Calculated properties

Ni (space group Im-3m) by PBEsol (remark: doubtful: the cell is unstable against strain in DFT) → elastic constant C11 170.1 GPa, elastic constant C12 244.6 GPa, elastic constant C44 173.1 GPa